formula & symmetry & lab value & method & refr. index & birefringence Δn \\
\hline
Mo1 O13 V4 & P1 & - & r2SCAN, of the electrons alone, at long wavelengths & 2.271 & 0.480 \\
Al4B6O15 & R3 & - & r2SCAN, of the electrons alone, at long wavelengths & 1.608 & 0.060 \\
Hg1 O6 V2 & C2/m & - & r2SCAN, of the electrons alone & 2.233 & 0.235 \\
Br1 Nd1 O1 & P4/nmm & - & r2SCAN, of the electrons alone, at long wavelengths & 2.099 & 0.072 \\
N2 Na1 Ta1 & R$\bar{3}$m & - & r2SCAN, of the electrons alone, at long wavelengths & 2.784 & 1.105 \\
tetragonal LiYO$_2$ & - & - & r2SCAN, of the electrons alone & 1.878 & 0.013 \\
Cs2 F6 Pt1 & P$\bar{3}$m1 & refractive index 1.542 (single crystal, least principal value) & r2SCAN, of the electrons alone, at long wavelengths & 1.567 & 0.036 \\
Cu1 Li1 S1 & P4/nmm & - & r2SCAN, of the electrons alone, at long wavelengths & 2.565 & 0.110 \\
Li1 Nb1 Rh1 Tl1 & F$\bar{4}$3m & - & r2SCAN, of the electrons alone, at long wavelengths & 5.040 & 0.000 \\
Er1 O6 Sc3 & I2$_1$2$_1$2$_1$ & - & r2SCAN, of the electrons alone, at long wavelengths & 2.033 & 0.005 \\
CsAgZrS3 & Cmcm & - & r2SCAN, of the electrons alone, at long wavelengths & 2.564 & 0.740 \\
Al1 Na1 O4 Si1 & Cc & Al1 Na1 O4 Si1 (nepheline, P63): refractive index 1.537 (at 589 nm), size of the birefringence 0.004 & HSE06, of the electrons alone, at long wavelengths & 1.505 & 0.015 \\